| Compound | Symmetry | Case | Theory | Remark | Result |
|---|---|---|---|---|---|
| Ti<sub>3</sub>Co<sub>3</sub>Ge<sub>2</sub>Si | No. 143 | V<sub>Co</sub><sup>0</sup> center, vs. pure elements, 27 atoms/cell | r2SCAN meta-GGA | - | defect formation enthalpy ΔH<sub>f</sub> 1.60 eV |
| Mg<sub>3</sub>ZnSn<sub>2</sub>Si<sub>2</sub>O<sub>12</sub> | No. 146 | - | RPBE | doubtful: it includes the strain energy of another functional's geometry | ΔE<sub>f</sub> -2.00 eV atom⁻¹ |